formula  space group  case  theory  remark  result
LuPtAs  No. 194  r2SCAN lattice parameters and atomic positions  r²SCAN + Boltzmann transport with a constant mean free path  this method missed its lab check; so anisotropic that a polycrystal's value can lie far from the mean  295 K ordinary Hall coeff. (low field, B along a, − for electrons, + for holes) -4.94 ×10⁻¹⁰ m³/C; ordinary weak-field Hall coefficient at 295 K with the field along the c axis (negative for electron-like carriers) 26.1 ×10⁻¹⁰ m³/C; ordinary Hall effect (OHE) coefficient averaged over orientations at 295 K (weak field, negative for electrons) 5.40 ×10⁻¹⁰ m³/C
the first transition state in the aqueous cleavage of the B-F bond of [B(OH)2F-F]⁻ by water (helped by HF)  -  3 further explicit waters, etchant at 1 mol/L, dissociative path; at this point: B-F breaks and H transfer  ωB97M-V/SMD//B3LYP-D4  -  bond order (Wiberg) of the B–F linkage to the departing fragment 0.25; IAO-derived charge of the boron center 1.00 e; IAO partial charge of the leaving fluorine atom -0.61 e
clean TiN(100)  -  reaction MoO2Cl2 → MoO2Cl* + Cl* at a full inhibitor layer of diethyl sulfide (bound by Et2S → C2H5S* + C2H5*; 2.2 per nm²), less one molecule per cell,, slab cell with a surface area of 1.78 nm²  r²SCAN+rVV10  not checked against measurements; from a constrained structure, not a true saddle  saddle-point energy relative to the isolated reactants -3.30 eV; activation barrier relative to the adsorbed state 1.24 eV; inhibitor-induced shift in transition-state energy (inhibited minus uninhibited surface, each at its best site) 0.66 eV
Ga2O3 with an amorphous structure  -  Ga atom (bonded to 4 O at 1.85 to 1.88 Å), defect-free quenched configuration #2  DFT (r2SCAN)  such values missed their lab check; a learned potential made the glass  gallium-71 quadrupolar coupling C_Q -11.5 MHz; η (EFG) 0.61
B-covered Pt(111) surface (atomic B adlayer)  -  lateral cell area: 1.29 nm²  rev-vdW-DF2  the surface itself rearranges; may be far too high, as forms that rebuild the surface were set aside  average formation energy per adsorbed species at 7.0 per square nanometre, relative to BH3 and H2 in the gas phase -1.75 eV; average formation energy per adsorbed species at 9.3 per square nanometre, relative to BH3 and H2 in the gas phase -1.66 eV; average formation energy per adsorbed species at 14.8 per square nanometre, relative to BH3 and H2 in the gas phase -1.33 eV; average formation energy per adsorbed species at 21.8 per square nanometre, relative to BH3 and H2 in the gas phase -1.12 eV; average formation energy per adsorbed species at 23.3 per square nanometre, relative to BH3 and H2 in the gas phase -1.03 eV
nitrogen incorporated in place of oxygen in an amorphous oxide of In, Ga and Zn in the atomic ratio 1:1:4  -  O site, originally CN = 4 with r(O–Zn) = 1.97, 1.97 Å and r(O–In) = 2.08, 2.48 Å, EC − EF = 0, w.r.t. ½N2 and ½O2  HISS  a learned potential made the glass; not checked against measurements, and a related check on crystals missed; a single hole may be bound too weakly; one site in one model  defect formation energy E^f[X^q] for q = 0 4.73 eV
GaMe3 adsorbed on Ge(100)-(2×1), with one Cl on each dimer atom  -  molecular adsorbate, areal density 0.78 nm⁻²  rev-vdW-DF2//r²SCAN+rVV10  not checked against measurements; at best metastable, as a reacted form is lower in r2SCAN+rVV10  adsorption energy, negative when adsorption is favourable -0.31 eV
gaseous MoCp(CO)  -  name: carbonyl(cyclopentadienyl)molybdenum  ωB97M-V//ωB97X-D3(BJ)  a ground state's spin is unsure  weight of Mo-centered 4d orbitals in the relaxed anion's excess-electron orbital 62 %; weight of C-centered 2p orbitals in the relaxed anion's excess-electron orbital 15 %; weight of O-centered 2p orbitals in the relaxed anion's excess-electron orbital 11 %; weight of Mo-centered 5s orbitals in the relaxed anion's excess-electron orbital 8 %; rms radius of the added electron's orbital at the anion equilibrium geometry 1.7 angstrom
a 2-atom Ni cluster on Co(0001)  -  lowest flat-lying form  RPBE  -  shortest Ni-Ni distance in the cluster 2.45 angstrom; nearest-neighbour distance to surface Co 2.31 angstrom; cluster net charge from Bader analysis -0.11 e; μ_spin(cluster), Hirshfeld 1.8 μB; metal–support adhesion energy of the whole cluster, with the free cluster held in its adsorbed shape (positive if bound) 4.75 eV
reaction Mo((CH3)3CN)2(N(CH3)2)2* → Mo((CH3)3CN)(N(CH3)2)2* + (CH3)3CN* on Mo(110) precovered with 9.1 NH per nm²  -  lateral cell area: 1.75 nm²  RPBE//rev-vdW-DF2  the layer rearranges into a higher form than its reference, and a lower one may exist  transition-state energy referenced to the vapor-phase reactant 5.44 eV
amorphous InGaZnO4 of low density (5.53 g/cm³)  -  O atom (bonded to 3 In and 1 Zn; 2.91 Å from the defect) at an O vacancy holding one H (charge +1; as H on metal; the missing O was bonded to 2 In and 1 Zn; nearest metals In at 2.1 Å, In at 2.1 Å, Zn at 2.7 Å, Zn at 3.6 Å and Zn at 3.6 Å)  LAK on r²SCAN geometries  such values missed their lab check; a learned potential made the glass  C_Q (e²qQ/h) of ¹⁷O -1.45 MHz
OH-functionalized 4H-SiC(0001) with one group on each top-layer Si atom  -  Mo(CO)6 adsorbed, in-plane cell area 0.98 nm², pressure of the gas 10 Pa  transition-state theory on r²SCAN+rVV10  not checked against measurements; on the hexagonally stacked one of this polytype's two terraces  log10 of the equilibrium site occupancy (fraction of sites) by the intact molecule at 250 °C, neglecting reactions -9.6
α-cristobalite SiO2(101) surface with 4.9 single silanol groups per nm²  -  band of the Si-O stretch of OH bonded to Si (mixed with the bend of OH bonded to Si; motion of the slab's own bonds; 4 modes per cell) at the reacting site before the step O-H* + Ru(EtCp)(dmpd) → O-Ru(EtCp)* + Hdmpd (dmpd = 2,4-dimethylpentadienyl), A_cell = 1.6 nm²  rev-vdW-DF2  such values missed their lab check in r2SCAN+rVV10  intensity-weighted average harmonic wavenumber 893 cm⁻¹
Gd-doped monoclinic ZrO2 (P21/c) with Gd on 6.25% of cation sites and charge-compensating vacancies on 1.56% of O sites  -  coherent with the (001) plane of the polar phase at +3% biaxial strain, in its own most stable orientation, one SQS supercell (Zr30Gd2O63)  DFT (LDA)  not checked against measurements  mean static relative permittivity at constant strain 19.5; out-of-plane static dielectric constant at constant strain, long and twofold axes lying in the film plane 21.3; direction-averaged optical permittivity 5.18; smallest principal component of the clamped static dielectric tensor 16.9; median principal value of the static relative permittivity tensor, constant strain 20.2; highest principal static k value at fixed strain 21.4
the aqueous conversion of [Zn(C2H3O2)(OH)(H2O)3] (trigonal bipyramidal, singlet, ligand bound by 1 carboxyl O) to [Zn(C2H3O2)(OH)(H2O)] (tetrahedral, singlet, ligand bound by 2 carboxyl O)  -  balanced by liquid water; ligand, in any protonation state: acetate  ωB97M-V/SMD//B3LYP-D4 with no outer waters  not checked against measurements  standard free energy change ΔG° at 25 °C 4.8 kJ mol⁻¹
the aqueous equilibrium [Co(C2H3N3)(H2O)5]²⁺ + C2H3N3 ⇌ [Co(C2H3N3)2(H2O)4]²⁺ + H2O  -  ligand, in any protonation state: 1,2,4-triazole  LC-ωPBE-D3(BJ)/SMD//B3LYP-D4 with no outer waters  the same calculation in ωB97M-V/SMD missed its lab check; the method's mean absolute error on like measurements is 8.8 log units  lg K for complex formation at 25 °C 0.4
gas-phase silylation Ir(acac)(CO)2 + SiH4 → Ir(SiH3)(CO)2 + Hacac  -  Hacac: acetylacetone (enol), acac: acetylacetonate  r²SCAN-D4//ωB97X-D3(BJ)  not checked against measurements  enthalpy change of the reaction at 298 K 134.0 kJ mol⁻¹
silicon dangling bond backed by one germanium, one oxygen and one silicon atom near the interface of HfO2/SiO2 on Si0.75Ge0.25(001) strained to the silicon lattice  -  0.6 Å into the Si0.75Ge0.25 from interface 1, the upper (001) face of Si0.75Ge0.25 against SiO2, total charge 0, reaction: Si• + HF → Si-F + H  r²SCAN+rVV10  one path at one site in one model; the released atom ends up bonded, not free; not checked against measurements  ΔETS vs. DB⁰ + HF(g) 0.57 eV; final-state energy on the reaction path, measured from the unreacted neutral dangling bond and isolated HF -1.25 eV; reaction energy ΔEr with non-interacting reactants and non-interacting products -0.21 eV
In-Ga-Zn oxide (amorphous, 2:1:2 metal atomic ratio)  -  O atom (of a hydroxyl; neighbours Zn at 2.10 Å (which has 4 O), In at 2.19 Å (6 O), In at 2.19 Å (5 O); H at 0.995 Å; 0.99 Å from the defect) at interstitial H (charge -1; as a hydroxyl; nearest metals In at 2.6 Å, Zn at 2.7 Å, In at 2.7 Å, In at 2.7 Å and In at 2.8 Å)  LAK on r²SCAN geometries  such values missed their lab check; a learned potential made the glass; it may ionize in a larger cell; metals trap two of the electrons, and in HSE06 such forms are almost never as stable as charge +1; includes a lasting rearrangement of the glass  C_Q (e²qQ/h) of ¹⁷O -4.90 MHz; η (EFG) 0.66
oxygen-deficient Al-doped rutile TiO2 (2 Ti-site Al and 1 O vacancy in 8 f.u.)  -  IrO2-clamped (101) epitaxial film, most stable arrangement identified, space group P1, ideal rutile axis convention, fixed-strain monodomain values at 0 K  DFT (LDA)  the same calculation in r2SCAN+rVV10 missed its lab check; undoped rutile TiO2 comes out much too soft  out-of-plane differential permittivity averaged over fields from −1 to +1 MV/cm 59.4; field-induced polarization perpendicular to the film at 1 MV/cm, for the stiffer field polarity 5.09 μC/cm2; out-of-plane energy storage density at 1 MV/cm (stiffer polarity) 2.50 J/cm³
gas-phase ion-pair formation e⁻ + RuCp(dmpd) → Ru(dmpd)⁺ + Cp⁻ + e⁻  -  dmpd: 2,4-dimethylpentadienyl  PBE0-D3(BJ)//ωB97X-D3(BJ)  not checked against measurements  thermodynamic threshold energy at 0 K 9.07 eV
twofold-coordinated N with a dangling bond (bonded to two Si) near Si3N4/GaN interfaces on polar GaN faces  -  2.7 Å into the amorphous Si3N4 from interface 1, the Ga face, (0001), of GaN against Si3N4, total charge 0, reaction: N• + H2 → N-H + H  DFT (r2SCAN)  one path at one site in one model; the released atom ends up bonded, not free; only H's modes are counted; not checked against measurements  ZPE correction to the forward barrier (H) -0.095 eV; ZPE correction to the forward barrier (D) -0.067 eV; change in reverse barrier height due to zero-point energy, H case -0.192 eV; ΔE_ZPE,rev (D) -0.136 eV; zero-point energy contribution to ΔE of reaction, with hydrogen 0.097 eV; ΔE_ZPE (reaction, D) 0.069 eV
gaseous TaOI2  -  name: diiodooxotantalum  r²SCAN-D4//ωB97X-D3(BJ)  not checked against measurements; a ground state's spin is unsure; probably a little low, as the bonds to iodine come out too short  vertical detachment energy of the anion 2.06 eV
rock-salt phase of AlN containing 6.25 at.% Zn (cation basis) with a compensating N-site vacancy fraction of 2.08%  -  zero pressure, one Al45Zn3N47 SQS  DFT (LDA)  not checked against measurements  unit-cell edge length a 4.030 angstrom